First-principles data

Task: estimate the HSE06 on r²SCAN geometries result for an O atom (bonded to 1 In and 2 Ga; 3.10 Å from the defect) at an O vacancy (charge +2; the missing O was bonded to 1 In and 2 Ga; nearest metals Ga at 1.6 Å, Ga at 2.1 Å, In at 2.3 Å, In at 3.3 Å and Zn at 3.6 Å) in amorphous InGaZnO$_{4}$ quenched at 270 K/ps (remark: such values missed their lab check; a learned potential made the glass; includes a lasting rearrangement of the glass).
Answer: ¹⁷O C_Q 5.90 MHz